Calculated properties

the gas-phase dissociation Mg(EtCp)(NH2) → Mg(EtCp) + NH2 by r²SCAN-D4//ωB97X-D3(BJ) (remark: not checked against measurements) -> bond dissociation energy at 0 K 3.35 eV
the gas-phase dissociation TiCl2(OMe)2 → TiCl2(OMe) + OCH3 by CCSD(T)//ωB97X-D3(BJ) (remark: not checked against measurements; some of this molecule's thresholds have a large triples correction) -> bond dissociation energy at 0 K 4.24 eV
loss of AsH₃ from TiF₄(AsH₃) to give TiF₄ in the gas phase by CCSD(T)//ωB97X-D3(BJ) (remark: not checked against measurements; some of this molecule's thresholds have a large triples correction) -> bond dissociation energy at 0 K 0.14 eV
mono-pyridine adduct Mo(CO)₅(py) dissociating in the gas phase to Mo(CO)₅ and free pyridine, py: pyridine by PBE0-D3(BJ)//ωB97X-D3(BJ) (remark: not checked against measurements) -> bond dissociation energy at 0 K 1.41 eV
gas-phase dissociation Mg(OEt)2 → Mg(OEt) + OEt by CCSD(T)//ωB97X-D3(BJ) (remark: not checked against measurements; a structure keeps a stray imaginary mode) -> bond dissociation energy at 0 K 4.15 eV
gas-phase dissociation MoOCl(NEtMe) → MoO(NEtMe) + Cl by CCSD(T)//ωB97X-D3(BJ) (remark: not checked against measurements; some of this molecule's thresholds have a large triples correction; a ground state's spin is unsure) -> bond dissociation energy at 0 K 4.41 eV
the gas-phase dissociation MnCp(CO)2(CNMe) → MnCp(CO)(CNMe) + CO, CNMe: methyl isocyanide by PBE0-D3(BJ)//ωB97X-D3(BJ) (remark: not checked against measurements; the double hybrid and the other functionals disagree; a ground state's spin is unsure) -> bond dissociation energy at 0 K 1.93 eV
gas-phase dissociation Cu(acac)(thf) → Cu(thf) + acac, acac: acetylacetonato, thf: tetrahydrofuran by B2GP-PLYP-D3(BJ)//ωB97X-D3(BJ) (remark: not checked against measurements) -> bond dissociation energy at 0 K 4.16 eV
gas-phase dissociation AsMe2(OiPr) → AsMe(OiPr) + CH3 by PBE0-D3(BJ)//ωB97X-D3(BJ) (remark: not checked against measurements) -> bond dissociation energy at 0 K 2.61 eV
gas-phase dissociation YCl2(NMe2) → YCl(NMe2) + Cl by PBE0-D3(BJ)//ωB97X-D3(BJ) (remark: not checked against measurements) -> bond dissociation energy at 0 K 5.35 eV